Calculated properties

formula, space group, case, method, remark, principal ⁶⁹Ga hyperfine value (smallest in size) [MHz], principal ⁶⁹Ga hyperfine value (middle in size) [MHz], principal ⁶⁹Ga hyperfine value (largest in size) [MHz]
wurtzite GaN, "P6_3mc, #186", "B_Ga–Cd_Ga center, charge 0, spin 1/2, about C1 symmetry, nucleus: Ga with 4 N at 1.93 to 2.00 Å, 4.39 Å from the atom with the most spin", HSE, the isotropic part lacks core polarization, -0.99, -1.07, 19.9